Simulation summary

According to vdW-DF-C09, neutral Cd on the Te site (next to 1 Cd and 3 Zn) in Cd₂Zn₂Se₃Te in Pm (pure-element reservoirs, 32-atom supercell) (remark: doubtful: it includes the strain energy of another functional's geometry) has a formation energy of 3.11 eV.
According to SevenNet-l3i5 (machine-learned potential), a neutral missing Cl atom (8-fold site) in alpha-Gd₂NCl₃ (pure-element reservoirs, 24-atom supercell) has a formation energy of 3.33 eV.
According to DFT-PBEsol, a (100) slab of TiCo₂Al₂ (roughly 11 angstroms thick) has a magnetization M of 0.24 μ_B/atom.
According to DFT-HSE06, LaCu2InO4 in P-3m1 has a computed band gap of 1.61 eV.
At the HSE06+D3 level, a sheet of TeAsI in P21/m (1 layer) shows a computed band gap of 1.63 eV.
At the DFT (LDA) level, an In-on-Sn substitution (site 1 of 3) in Sn₃Ge₁₁Si₂ in P3m1 (1-in-9 replacement) (remark: doubtful) shows a net spin magnetic moment per cell of 0.000 μ_B and a maximum local spin moment of 0.000 μ_B.
At the DFT-PBEsol level, a (101̄0) slab of YbZnPb (~8 Å thick, outermost Zn replaced by Cd) shows a work function of 4.30 eV.
According to DFT-PBEsol, Mo2Ga2C in P63/mmc has a N(E) within ~0.4 eV of EF of 0.417 states/eV per atom.
At the BLYP level, Ta₃NbNi₂Si₄ in Cm (remark: doubtful: it includes the strain energy of another functional's geometry) shows a formation energy per atom of -0.40 eV/atom.
According to DFT-HSE06, Hf₃Zr₂CN₄ in R3m has a N(E) within ~0.4 eV of EF of 0.240 states/eV per atom.
At the TPSS level, FrKScAgCl₆ in F4̄3m shows a V/N of 29.0 Å³ per atom.
According to DFT-r2SCAN, a Cl-on-O substitution (2-fold site) in nickel(II) pyrovanadate (Ni₂V₂O₇) in C2/m (1-in-21 replacement) (remark: doubtful: the cells may differ in a second way, such as a distortion that only some of them made, so their differences needn't come from the stated change) has an avg. dopant–NN distance (2 neighbors) of 2.467 Å.